Computed values

formula; symmetry; system; method; remark; E_form [eV atom⁻¹]; experimental value
Al1 Sc1 Se4 Sr1; P4/nbm, no. 125; -; GGA-PBEsol; -; -1.4; -
Bi2 Cd1 Sn1; Fm-3m, no. 225; -; PET-MAD-S 1.6 (machine-learned potential); -; 0.2; -
Mn2FeCo; Imm2; -; RPA@PBEsol; doubtful: it includes the strain energy of another functional's geometry; 0.1; -
Nb2 Ni1 O6; Cmmm, no. 65; -; r²SCAN; not the ground state; -2.5; -
Ag2 Hf1 Rh4 Si1; P4/mmm, no. 123; -; rMS-RPBEl; doubtful: it includes the strain energy of another functional's geometry; -0.4; -
Ag1 Hf2 Pd3; P4mm, no. 99; -; HSE06; doubtful: it includes the strain energy of another functional's geometry; -0.8; -
CdSe; P63/mmc; started as C2/m; LDA; -; -0.5; CdSe (P63mc): formation enthalpy = -144.8 kJ/mol, or -0.7504 eV/atom
Hg4 La3 Pd4; Immm, no. 71; -; GGA-PBEsol; -; -0.7; -
Ir2 Mn1 Sn4; R-3m, no. 166; -; r²SCAN; "not the ground state; doubtful: it relaxed to a cell whose proportions differ from the given one's by over 8%"; -0.1; -
Au1 Br6 Cu1 K2; I4/mmm, no. 139; -; GGA-PBEsol; -; -1.0; -
WMo5N3; P3m1; -; vdW-DF-C09; doubtful: it includes the strain energy of another functional's geometry; -0.5; -
Bi1 Cu1 Hf2 N4; Cmcm, no. 63; -; GGA-PBEsol; doubtful; -0.7; -